Simulation summary

crystal & symmetry & case & method & remark & result \\
\hline
AgZn$_{4}$(101) & I4/mmm & 8.2 Å thick & PET-OMat-S (machine-learned potential) & - & surface energy 0.62 J/m^2 \\
In2GaTe3 & C2/m & - & r2SCAN & - & mean separation ⟨d⟩ between indium and its 6 closest neighbors 3.076 Å \\
pseudo-hollandite TlCr$_{5}$S$_{8}$ & - & neutral sulfur vacancy defect (VS) (site 2 of 4), 28-atom supercell & HSE06 & not the ground state & calculated largest gap near E$_{F}$ 0.332 eV; calculated energy gap between occupied and unoccupied states 0.303 eV; M$_{tot}$ per cell 32 Bohr magnetons; maximum spin magnetic moment on a single atom 3.435 Bohr magnetons \\
CaScZnGa(110) & F$\bar{4}$3m & 4.9 Å thick & PBEsol & - & N(E) within ~0.2 eV of E$_{F}$ 0.730 states/eV per atom \\
ZrOTe & P4/nmm & 2D form, number of layers: 1 & HISS+SOC & - & calculated lowest direct band-gap energy E$_{dir}$ 1.685 eV; directionally averaged hole effective mass (harmonic mean) 0.261 mₑ \\
RbCrVCl6 & P312 & (11-20) surface, 6.2 Å film & HSE12s & - & net magnetic moment μ 0.67 μB/atom \\
RbZn$_{4}$P$_{3}$ & R$\bar{3}$m & neutral phosphorus vacancy defect (VP) (4-fold site), 32-atom supercell, referenced to the pure elements & PBEsol & doubtful & formation energy E$_{f}$ 1.90 eV \\
BaFeRhP$_{2}$(100) & I$\bar{4}$m2 & 5.8 Å thick & r2SCAN & - & net magnetic moment μ 0.41 μB/atom \\
Ni2AgIn2 & - & (0001) film, about 10 Å thick (on the ordered crystal's own axes), with Bi for the outermost In & LDA & - & N(E) within ~0.2 eV of E$_{F}$ 0.531 states/eV per atom \\
Sr$_{3}$Cu$_{2}$Ge$_{3}$(010) & Cmcm & 11.4 Å thick & r2SCAN+rVV10 & - & N(E) within ~0.2 eV of E$_{F}$ 0.690 states/eV per atom \\
Pd$_{7}$Au & Fm$\bar{3}$m & zinc atom occupying a palladium lattice site (ZnPd) (next to 2 Au and 10 Pd), site fraction 1/28 & PET-OMat-S (machine-learned potential) & - & substitution energy -1.41 eV \\
SrVO$_{3}$(010) & P2$_{1}$/m & 4.0 Å thick & r2SCAN & - & conduction band minimum below the vacuum level 1.92 eV \\
ordered Hf$_{0.5}$Ti$_{0.5}$Te$_{2}$ & Imma & niobium atom occupying a hafnium lattice site (NbHf), site fraction 1/4 & vdW-DF3-opt2 & - & N(E) within ~0.4 eV of E$_{F}$ 0.524 states/eV per atom \\
Hf$_{4}$MnRh$_{3}$(110) & P4/mmm & 6.8 Å thick & r2SCAN & - & N(E) within ~0.2 eV of E$_{F}$ 0.612 states/eV per atom; electron spin polarization in an energy window around E$_{F}$ -17.40 %; maximum spin magnetic moment on a single atom 3.590 Bohr magnetons \\
Y$_{3}$RhNi(010) & P2$_{1}$/m & 5.9 Å thick & r2SCAN & - & work function φ 2.68 eV \\
Ag$_{4}$CuS$_{2}$(0001) & R$\bar{3}$m & 14.2 Å thick & r2SCAN & - & surface energy 0.18 J/m^2 \\
Al$_{4}$Nb$_{3}$C$_{6}$ & R$\bar{3}$m & neutral aluminum antisite on the niobium site (AlNb) (site 1 of 2), 52-atom supercell, referenced to the pure elements & LDA & doubtful: it includes the strain energy of another functional's geometry & formation energy E$_{f}$ 2.38 eV \\
Al$_{8}$C$_{3}$N$_{4}$ & R$\bar{3}$m & hydrogen atom occupying a nitrogen lattice site (HN) (site 2 of 2), site fraction 1/12 & r2SCAN & doubtful & substitution energy 5.18 eV \\
H$_{3}$OBr & R3m & 2D form, number of layers: 2 & r2SCAN+D3(BJ) & doubtful & IP 7.94 eV \\
BaPtSnGe2 & I4mm & Ag substituting for Pt, 1 in 5 & vdW-DF3-opt2 & doubtful: it includes the strain energy of another functional's geometry & substitution energy 1.32 eV \\
AuTlS$_{2}$(100) & P4/mbm & 14.8 Å thick & HSE06 & - & average nearest-neighbour interatomic distance 2.588 Å; film thickness measured between the outermost atomic centers 13.59 Å; minimum atomic pair distance r$_{min}$ 2.348 Å \\
BaRhPdSb$_{2}$ & P4/nmm & - & r2SCAN & - & ΔH$_{f}$ -0.84 eV atom⁻¹ \\
Be$_{2}$SnSiP$_{4}$ & I$\bar{4}$ & gallium atom occupying a silicon lattice site (GaSi), site fraction 1/5 & HSE06 & - & calculated largest gap near E$_{F}$ 1.563 eV; calculated energy gap between occupied and unoccupied states 0.000 eV \\
MgGaAlSe$_{2}$Te$_{2}$ & P1 & sulfur atom occupying a selenium lattice site (SSe) (site 2 of 2), 25% S substitution & CAM-B3LYP & - & calculated largest gap near E$_{F}$ 5.216 eV; calculated energy gap between occupied and unoccupied states 5.216 eV \\
NbIr$_{8}$(110) & I4/mmm & 11.6 Å thick & TASK & - & work function φ 4.93 eV \\
CuRhSiS$_{4}$ & Imma & lead atom occupying a rhodium lattice site (PbRh), site fraction 1/4 & PET-OMAD-S+D3(BJ) (machine-learned potential) & - & substitution energy 2.27 eV \\
ScHCl & R$\bar{3}$m & - & r2SCAN+D3(BJ) & - & a 3.468 Å; unit cell dimension c 26.32 Å \\
CoAl$_{3}$ & Cmcm & neutral cobalt vacancy defect (VCo), 24-atom supercell & WC & - & N(E) within ~0.4 eV of E$_{F}$ 0.326 states/eV per atom \\
SrAs & P-6m2 & (11-20) surface, 9.6 Å film & r2SCAN+SOC & doubtful: it includes the strain energy of another functional's geometry & surface energy 0.83 J/m^2 \\
Cd$_{5}$S$_{2}$Se$_{2}$Te(010) & Cm & 8.6 Å thick & HSE06 & - & calculated lowest direct band-gap energy E$_{dir}$ 2.359 eV \\
V7Co6 & - & (10-11) film, about 8 Å thick, with Fe for the outermost Co & PBEsol & doubtful: the cells may differ in a second way, such as a distortion that only some of them made, so their differences needn't come from the stated change & N(E) within ~0.2 eV of E$_{F}$ 1.403 states/eV per atom; electron spin polarization in an energy window around E$_{F}$ -4.09 %; maximum spin magnetic moment on a single atom 1.873 Bohr magnetons \\
rhombohedral LaScBi₂O₆ & No. 146 & N-on-O substitution (N_O) (site 2 of 2), 1 in every 24 substituted & BLYP & doubtful: it includes the strain energy of another functional's geometry & substitution energy 4.81 eV \\